First-principles data

An ordered monolayer of the amine C10H6F17N (R-NH2 → RNH2*, R = 1H,1H,2H,2H-perfluorodecyl) on bare Ga<sub>2</sub>O<sub>3</sub>(010) in its β phase (2.91 molecules per nm², 2 per cell) was studied in BEEF-vdW on rev-vdW-DF2 geometries (remark: this kind of calculation missed its lab check; such changes were mostly too negative), where its coating-induced vacuum level shift without band bending equals -1.33 eV.
Within PBEsol ΔSCF on r2SCAN+rVV10 geometries, a Ge atom (in GeH3; bonded to 3 H, and to 4 Cu of the surface) of reacted GeH4 (split into GeH3 (on Cu) and H (on Cu)) on bare (100)-oriented copper surface (coverage 0.99 per nm²) (remark: its lab check passed, but had no case like this; a 3p hole stands in for the 3d one; other products may be lower) is found to have a Ge 3d5/2 BE (vs. E<sub>F</sub>, one-point calibration to experiment) of 29.64 eV.
Within r2SCAN, a vacancy of In next to interstitial H in InGaZnO4 (P2/m) (with its cations ordered, on the In site with 6 O neighbours at a mean 2.19 Å, net spin 2 μB at charge +2 and 1 μB at charge +1) (remark: the same atoms are lower as another defect; one vibration describes it poorly; one charge would lose its carrier to a band; such values missed their lab check) is found to have an effective phonon frequency ħΩ for charge state +2 in the +2/+1 configuration coordinate diagram of 15 meV, a S<sub>HR</sub> in charge state +1, from the geometry of charge state +2 of 54 and an effective phonon frequency ħΩ for charge state +1 in the +2/+1 configuration coordinate diagram of 25 meV.
Within r2SCAN on HSE06 geometries, Pd on Al's site in wurtzite AlN (P63mc) (charge +1, spin 1, about C3v symmetry, nucleus: N with 4 Al at 1.87 to 1.90 Å, 4.79 Å from the atom with the most spin, mean of 6 alike) (remark: in a test radical the isotropic part was over 25% off the all-electron value) is found to have a ¹⁴N isotropic hyperfine coupling constant of 1.48 MHz and an axial part b of the ¹⁴N hyperfine interaction (A∥ = a<sub>iso</sub> + 2b) of 0.67 MHz.